DFT results

- CsClF (space group I4/mmm): SevenNet-0 (machine-learned potential) ΔEf -1.83 eV per atom
- Zn6S5Te (space group No. 8): LDA calculated E_gap 0.59 eV
- Zn2Pt5Cu (space group No. 139), keeping the Mg2Pt5Cu lattice: r²SCAN+SOC calculated E_gap 0.00 eV
- MgGeP2O8 (space group No. 12): r²SCAN+D3(BJ)-ATM min. optical phonon freq. at Γ (imag. as negative) 165.5 1/cm, average ε∞ 2.917, directionally averaged long-wavelength refractive index 1.708
- Ta2Ru (space group No. 123): r²SCAN a-axis lattice constant 3.193 Å, cell parameter along the c axis 9.684 Å, mass per unit volume 15.57 g/cm3, average nearest-neighbor distance 2.762 Å
- Cd3HgTe4 (space group R3m): PBEsol volume per atom 34.2 Å³/atom
- MgSnAs2 (space group No. 33): HSE06 volume per atom 27.7 Å³/atom
- InScO2 (space group No. 12): HISS calculated E_gap 0.00 eV
- SrPbSeO6 (space group No. 149): r²SCAN (remark: without LO-TO splitting) highest-frequency Γ mode without LO–TO splitting 669 1/cm
- Ba3In2Zn (space group P4/mmm), on the lattice of Ba3Mg2Zn: r²SCAN+D4 DOS within ~0.2 eV of EF 0.838 states/eV per atom
- InGaAlAs3 (space group No. 156): PBEsol+D3(BJ) orientationally averaged effective hole mass (harmonic average) 0.087 m0, G_VRH 35.40 GPa, Young's modulus E in the Hill approximation 91.01 GPa, elastic constant C11 123.6 GPa, elastic constant C12 46.18 GPa
- LiNaGeF6 (space group No. 149): r²SCAN volume per atom 11.8 Å³/atom
- YFe2GeSi (space group No. 107), (001) in-plane biaxial strain of +0.75%: PBEsol out-of-plane strain normal to (001) -0.830 %
- BaLaCu2As2 (space group No. 164): PET-OMat-S (machine-learned potential) min. optical phonon freq. at Γ (imag. as negative) 72.00 1/cm
- Ag2ZnPbS4 (space group No. 121), at 3 GPa: PET-OMat-S (machine-learned potential) volume per atom 23.1 Å³/atom
- Ta3VW2C3 (space group No. 156): HSE06 calculated E_gap 0.00 eV
- TaPd5 (space group No. 65), (010) in-plane biaxial strain of +1.6%: r²SCAN volume per atom 15.4 Å³/atom
- dolomite CaMgC2O6, uniaxially strained by +1.5% along [0001]: HSE06 calculated E_gap 7.16 eV
- Ca2AgCd (space group No. 123): PET-OMat-S (machine-learned potential) min. optical phonon freq. at Γ (imag. as negative) 37.73 1/cm
- Nb6PdPt (space group Pm-3): HSE06 (remark: doubtful: it includes the strain energy of another functional's geometry) ΔH_mix relative to Nb3Pt (Pm-3n) and Nb3Pd (Pm-3n) -2.503 meV atom⁻¹
- Fr2TlInBr6 (space group No. 225): HSE06 calculated minimum vertical band gap 3.360 eV, orientationally averaged effective hole mass (harmonic average) 0.580 m0
- Ga2Se2Te (space group No. 166), keeping the Sb2Se2Te lattice: rVV10 calculated E_gap 0.00 eV
- In2GaNAs2 (space group No. 119): PBEsol (remark: without LO-TO splitting) highest-frequency Γ mode without LO–TO splitting 406 1/cm
- BaFCl (space group P4/nmm): HSE06 min. optical phonon freq. at Γ (imag. as negative) 79.36 1/cm
- AuCu3In2 (space group No. 38): PBEsol electron-phonon resistivity at 300 K 8.1 uOhm cm
- LiInMn2Sn2 (space group No. 74): rev-vdW-DF2 magnetic moment per atom 1.09 μ_B/atom
- Hf3SeS5 (space group No. 146): PET-OMat-S+D3(BJ) (machine-learned potential) G_VRH 25.64 GPa, Young's modulus E in the Hill approximation 62.70 GPa, elastic constant C11 138.4 GPa, elastic constant C12 32.67 GPa, elastic constant C13 7.48 GPa, elastic constant C33 38.57 GPa
- Hf4Al2CF (space group No. 164): r²SCAN volume per atom 16.6 Å³/atom
- CaPtZn2 (space group No. 123): MACE-MPA-0 (machine-learned potential) volume per atom 18.3 Å³/atom
- half-Heusler ErPtBi, (001) in-plane biaxial strain of +2%: PBEsol magnetic moment per atom 0.91 μ_B/atom
- hexagonal perovskite Ba5Ta4O15, uniaxially strained by -0.8% along [1-100]: PBEsol (remark: without LO-TO splitting) highest-frequency Γ mode without LO–TO splitting 853 1/cm
- GaAl5Sb3As3 (space group No. 156): PET-OMAD-S (machine-learned potential) G_VRH 29.10 GPa, Young's modulus E in the Hill approximation 74.43 GPa, elastic constant C11 95.06 GPa, elastic constant C12 38.86 GPa, elastic constant C13 30.38 GPa, elastic constant C33 116.0 GPa